Formula  Space group  Case  Functional  Remark  Result
GaN (P63mc) with Sn on 2.78% of the Ga sites (1.2×10²¹ cm⁻³)  -  periodic array of neutral dopants, at the undoped r2SCAN lattice, no spin-orbit coupling  r2SCAN  the same calculation in HSE06 missed its lab check  calculated carrier-induced bandgap shift at matched electron density (undoped host, uniform neutralising background) -0.023 eV; optical bandgap increase of the undoped host with as many excess electrons in a homogeneous neutralizing background 1.509 eV; m*_opt (undoped host + jellium, same electron concentration) 0.462 m_0; unscreened ħω_p (undoped host, same electron count, jellium background) 1.91 eV
a-GaZnO (Ga:Zn = 1:1)  -  Ga atom (neighbours O at 1.92, 1.96, 2.02, 2.08, 2.10 and 2.21 Å; nearest metal Zn at 2.96 Å; 4.66 Å from the defect) at an O vacancy (charge +1; the missing O was bonded to 1 Ga and 2 Zn; nearest metals Zn at 1.7 Å, Ga at 1.9 Å, Zn at 2.1 Å, Ga at 3.1 Å and Ga at 3.4 Å)  r2SCAN  a learned potential made the glass; this form is never the stable one in HSE06  atomic s spin population ρs in the PAW sphere 0.001 electrons; p contribution to the atom's net spin in its projector augmented-wave (PAW) sphere 0.001 electrons; l = 2 spin population in the atom's PAW augmentation sphere 0.000 electrons
amorphous oxide with a metal composition of In:Ga:Zn = 2:1:1  -  Ga atom (neighbours O at 1.89, 1.92, 1.99 and 2.08 Å; H at 1.58 Å; nearest metal Zn at 2.88 Å; 1.58 Å from the defect) at an O vacancy holding two H (charge 0; as two H on metals; the missing O was bonded to 2 Ga and 1 Zn; nearest metals Ga at 1.9 Å, Zn at 1.9 Å, Ga at 2.2 Å, Ga at 2.8 Å and In at 3.6 Å)  HSE06 on r²SCAN geometries  such values missed their lab check; a learned potential made the glass; includes a lasting rearrangement of the glass; the sign means little, as η is near 1  NQCC C_Q for Ga-71 -22.6 MHz; EFG tensor asymmetry 0.97
a-InGaO (In:Ga = 2:1)  -  Ga atom (neighbours O at 1.83, 1.93, 2.03 and 2.11 Å; H at 1.62 Å; nearest metal In at 3.10 Å; 1.62 Å from the defect) at an O vacancy holding two H (charge 0; as two H on metals; the missing O was bonded to 3 In and 1 Ga; nearest metals Ga at 1.9 Å, In at 2.2 Å, In at 2.3 Å, In at 2.5 Å and In at 3.4 Å)  LAK on r²SCAN geometries  such values missed their lab check; a learned potential made the glass  NQCC C_Q for Ga-71 -19.8 MHz; EFG tensor asymmetry 0.78
amorphous Al2O3 with 7.2 F per nm²  -  reaction HfCl4 → HfCl3* + Cl*, 1.11 nm² cell  rev-vdW-DF2//r²SCAN+rVV10  r2SCAN+rVV10 missed its lab check on barriers; an unconfirmed saddle; one patch of a glass that a learned potential made; the slab has a lower form  TS energy relative to separated reactants -0.95 eV
dissociation of adsorbed CH₂NCH into adsorbed CHNCH and H on Ir(111)  -  -  harmonic transition-state theory on optB88-vdW//rev-vdW-DF2  the same calculation in rev-vdW-DF2 missed its lab check on barriers  log10(kf/s⁻¹) at 200 °C 5.5; log10(kf/s⁻¹) at 300 °C 6.8; log10(kf/s⁻¹) at 400 °C 7.8; base-10 logarithm of the per-site reverse rate constant in s⁻¹ at 300 °C and unit coverages 8.0
TiSi2  Fddd  In migration by the vacancy mechanism, on Si's site, paired with a vacancy of Si, axes a < b < c  r2SCAN  -  Bader charge on In at the saddle point -0.38 e; transition-state indium magnetic moment 0.0 μB; V_rel (saddle point) 13.2 Å³; minimum In-Si distance at the transition state 2.55 angstrom; minimum In-Ti distance at the transition state 2.57 angstrom
gas-phase dissociative electron attachment e⁻ + Nb(O)Me3 → NbMe3 + O⁻  -  -  r²SCAN-D4//ωB97X-D3(BJ)  not checked against measurements  thermochemical reaction threshold ΔE(0 K) 6.67 eV
IrSi  Pnma  free-standing 0.55 nm thick (100) film, 6 atomic layers, both faces Si-terminated and cut 1.00 Å above the next Ir layer  RPBE on rescaled r²SCAN geometries  not checked against measurements  excess energy with respect to bulk at 0 K 0.740 eV per atom; surface excess energy based on nominal area at 0 K 2.28 J/m^2
Ge–O bond breaking by HF(aq) in the oxide of SiGe modeled as a Ge(OH)₂F-OSiH₃ cluster  -  associative attack at 1 molar etchant, with 3 more water molecules included explicitly  ωB97M-V/SMD//B3LYP-D4  this method missed its lab check; in ωB97M-V/SMD it lies below a neighboring minimum, so is no barrier from that side  Gibbs free energy of TS3 (2 H transfers) relative to the separated reactants at 25 °C 23.5 kJ mol⁻¹; relative Gibbs energy of TS4 (hydrogen transfer, 25 °C, separated reactants taken as zero) 21.3 kJ mol⁻¹
Ga-substituted wurtzite Al₀.₆₇Sc₀.₃₃N (8.33% cation-site substitution)  -  (0001) layer biaxially strained by -2%, one quasi-random Al₂₈Sc₁₆Ga₄N₄₈ structure, one polar domain  PBEsol  not checked against measurements  elastic modulus C11 307 GPa; elastic modulus C12 159 GPa; elastic modulus C13 135 GPa; elastic modulus C33 245 GPa; elastic modulus C44 78 GPa
hydroxylated monoclinic ZrO2(-111), with 4.5 bridging OH per nm², after replacing 4.5 OH per nm² by Cl  -  1.33 nm² cell  RPBE//r²SCAN+rVV10  -  change in the vacuum level from the unmodified surface, with potentials aligned deep in the slab 1.56 eV
isolated slab of 6 cation layers cleaved from bulk rutile TiO₂ (P42/mnm) along the (101) plane  -  under -2% biaxial strain, clean surfaces  one-shot HSE06 on r²SCAN+rVV10 orbitals and geometries  not checked against measurements; one-shot gaps come out too wide in this compound; the k-mesh can miss a band edge  electron affinity from the bulk CBM, averaged over both surfaces 3.87 eV
a-HfO₂ with an OH site density of 6.7 sites/nm²  -  reaction O-H* + HfI4 → O-HfI3* + HI at a full inhibitor layer of bis(dimethylamino)dimethylsilane (bound by SiMe2(NMe2)2 + H* → SiC4H12N* + C2H7N; 1.7 per nm²), less one molecule per cell,, lateral cell area 1.19 nm², under 10 Pa of gas  transition-state theory on ωB97M-V//r²SCAN+rVV10  not checked against measurements; from a constrained structure, not a true saddle; one patch of a glass that a learned potential made; other bonds change too; the top may be a constrained point on the way into the layer; with estimated vibrations  log10 of the reverse rate constant in s⁻¹ at 250 °C 0.9
Ru adatom on freestanding pristine 1H-MoS₂ monolayer, biaxially stretched by 6%  -  -  RPBE on r²SCAN+rVV10 geometries  not checked against measurements; may not be converged; assumes that the spin changes freely  through-plane migration barrier across the sheet from the deepest site 1.35 eV
ZrC  Fm-3m  Ru diffusing by the vacancy mechanism, substituting for Zr, as a complex with a vacant Zr site  optB86b-vdW on r²SCAN geometries  not checked against measurements; a lower resting form isn't counted  solute–vacancy binding energy (positive = attractive) 1.20 eV
vacant O site near the boundary between non-crystalline HfO₂ and non-crystalline Al₂O₃  -  3-coordinated site (all Al) in amorphous Al₂O₃, 5.1 Å away from interface 2  r2SCAN  one site in one model; a metastable level in HSE06; not converged with the cell's size; the same calculation in HSE06 missed its lab check  trap energy ET − EV for the +1/0 transition, with respect to the a-HfO₂ valence band 2.50 eV
amorphous SiOₓ with x = 1.5 (modelled as Si44O66)  -  reaction Si-O + H2O → Si-OH + H-O of one molecule with one Si-O bond, at one 1.64 Å bond picked for a low transition state, with the attacked Si bonded to 3 O and 1 Si, and the leaving O to 2 Si at an angle of 141° to the bond, at the transition state  r²SCAN+rVV10  the glass is a bond-switching model  imaginary-mode wavenumber with the rest of the host held rigid 679 cm-1; distance between the attacked Si and the leaving O 2.01 angstrom; internuclear distance r between the attacked silicon and the oxygen of the attacking molecule 1.79 angstrom; interatomic distance between the reacting molecule's O and the migrating H 1.14 angstrom; internuclear distance r from the migrating H to the leaving-group O 1.27 angstrom
amorphous SiO2 with 4.1 OH per nm²  -  tetrakis(tert-butoxo)hafnium adsorbed on a full inhibitor layer of butylphosphonic acid (bound by BuPO3H2 + OH* → PC4H10O3* + H2O; 3.4 per nm²), 1.45 nm² cell, gas at 10 Pa  transition-state theory on HSE06-D3(BJ)//r²SCAN+rVV10  not checked against measurements; crowded by its periodic images; one patch of a glass that a learned potential made; the slab has a lower form; with estimated vibrations  log10 of the equilibrium site occupancy (fraction of sites) by the intact molecule at 250 °C, neglecting reactions -8.4
OSG network (SiCOH) of composition Si₃₂C₁₆O₄₈H₃₂ whose bridging units are 25% CH₂  -  reaction Si-C + H2 → Si-H + H-C of one molecule with one Si-C bond, one typical bond, r = 1.87 Å, θ(Si–C–X) = 109°/110°/116°, nearest neighbors of attacked Si: 1 O and 3 C, of leaving C: 2 H and 2 Si  r²SCAN+rVV10  barely checked against measurements; the glass is a bond-switching model; other bonds change too; probably about 0.2 eV too low, to judge by coupled cluster on molecules  transition-state energy relative to the gas-phase molecule and pristine glass 3.05 eV; ΔE‡ relative to the molecule's lowest minimum beside the bond 3.14 eV
Si(nPr)(OMe)3 adsorbed on amorphous Si2N2O with 1.7 NH2, 3.4 OH and 3.4 NH per nm²  -  molecularly adsorbed at 0.85 per nm²  r²SCAN+rVV10  not checked against measurements; one small patch, and a learned potential made the glass; the surface is metastable, as it has a lower form  adsorption energy (negative if bound) -0.92 eV
Mo  Im-3m  bound vacancy–boron pair, B with 13 Mo neighbors, incl. vacancy formation, μ_B from α-rhombohedral B  PBEsol on rescaled r²SCAN geometries  not checked against measurements  solution energy without ZPE correction 1.89 eV
MoO(NH₃)(ad) → Mo(NH₂)(OH)(ad) step on the Mo/N termination of β-Mo₂N(001)  -  -  rev-vdW-DF2  -  N-H separation at the saddle point for the dissociating bond 1.45 angstrom; forming H-O bond distance at the TS 1.15 angstrom; imaginary frequency of the transition state (magnitude, rigid slab) 1096 cm-1; transition-state net Bader charge of the adsorbate -0.28 e; zero-point vibrational energy correction to the forward reaction barrier -0.16 eV
Nb  Im-3m  free-standing 1.97 nm diameter [111] nanowire, 48 atoms per repeat  PBEsol on rescaled r²SCAN geometries  this method missed its lab check on elements' work functions  work function 4.35 eV
low-density non-crystalline InGaZnO₄ (mass density 5.24 g/cm³)  -  O atom (neighbours Ga at 1.87 Å (which has 4 O), In at 2.06 Å (4 O), Zn at 2.14 Å (4 O); 2.46 Å from the defect) at an O vacancy (charge +2; the missing O was bonded to 2 Ga and 1 Zn; nearest metals Zn at 1.7 Å, Ga at 2.6 Å, Ga at 2.8 Å, Ga at 3.6 Å and Ga at 3.7 Å), convolved with a 1 eV broadening function, energies calibrated on the observed peak of ZnO  r²SCAN with half a core hole  such values missed their lab check; a learned potential made the glass; includes a lasting rearrangement of the glass  O K-edge absorption onset at a cross section of 0.25 Mb 530.76 eV; intensity-weighted mean energy of the O K-edge absorption (528–548 eV) 538.27 eV; energy of the 1st of 2 peaks in the oxygen K-edge X-ray absorption spectrum 534.9 eV; absorption peak position E_peak at the O K edge (peak 2 of 2) 542.9 eV
Hf(NMe2)4 adsorbed on bare Ge(100), with buckled dimers (p(2×2))  -  coverage 0.78 per nm², intact  r²SCAN+rVV10  this method missed its lab check  adsorption energy (negative if bound) -2.94 eV
intermediate of the gas-phase reaction Ru(C2H5)Cp(CO)2 + Si(NH2)4 → Ru(NH2)Cp(CO)2 + Si(NH2)3(CH2CH3)  -  singlet, with both the old and the new bonds, off the path; second reactant: a molecular model of an amino group; surface modeled: silicon nitride  r²SCAN-D4//ωB97X-D3(BJ)  not checked against measurements  enthalpy change from the free reactants at 298 K 142.4 kJ mol⁻¹
bare TiN(100)  -  reaction [CO2]H* + RuO4 → [CO2]ORuO2(OH)* at a full inhibitor layer of HCOOH (bound by HCOOH → CHO2* + ½ H2; 5.6 per nm²), 1.78 nm² cell, gas at 10 Pa  transition-state theory on rev-vdW-DF2//r²SCAN+rVV10  not checked against measurements; its electronic state is in doubt; the adsorbed precursor is ionized, so this holds only at about one per cell; with estimated vibrations  Arrhenius activation energy for reaction from the adsorbed state (250 °C) 0.54 eV; log10(k/s⁻¹) from the adsorbed state at 250 °C 5.6
Cd on Ga's site in free-standing monolayer GaSe  -  -  r²SCAN+rVV10  -  favored charge state with the Fermi energy at the gap centre -1 e
[GaF₂(H₂O)₄]⁺ cation in water  -  octahedral structure, 2S + 1 = 1  ωB97M-V/SMD//B3LYP-D4 with no outer waters  -  IAO net charge q(Ga) 1.43 e; mean q_IAO per F ligand -0.66 e; mean IAO fragment charge per aquo ligand 0.22 e; q_IAO(most positive H) 0.447 e
amorphous oxide with a metal composition of In:Ga:Zn = 4:2:3  -  O atom (of a hydroxyl; neighbours In at 2.08 Å (which has 6 O), In at 2.18 Å (5 O), Zn at 2.27 Å (5 O); H at 1.010 Å; 1.01 Å from the defect) at interstitial H (charge +1; as a hydroxyl; nearest metals Zn at 2.5 Å, Zn at 2.5 Å, In at 2.5 Å, Ga at 2.8 Å and Ga at 2.8 Å), convolved with a 1 eV broadening function, energies calibrated on the observed peak of ZnO  r²SCAN with a full core hole  not checked against measurements; a learned potential made the glass  cross section at the 1st of 2 maxima in the O K-edge NEXAFS spectrum 0.58 Mb; O K-edge XAS intensity at the top of peak 2 of 2 (as a cross section) 1.13 Mb
gaseous SnCl(OEt)  -  name: chloro(ethoxo)tin  ωB97M-V without VV10//ωB97X-D3(BJ)  not checked against measurements  α_iso (static, electronic) 12.5 Å³